Calculated properties

Q: What does PBEsol give for a (001)-oriented surface of Ge-I (15.6 Å layer with hydrogen surface passivation)?
A: The surface energy γ relative to the bulk crystal and gas-phase H<sub>2</sub> is 0.605 J m-2.

Task: estimate the PBE result for the (11-20) surface of hexagonal diamond Si [P63/mmc] (7.7 Å film, hydrogen-capped) (remark: doubtful: it includes the strain energy of another functional's geometry).
Answer: surface energy γ relative to the bulk crystal and gas-phase H<sub>2</sub> 0.157 J m-2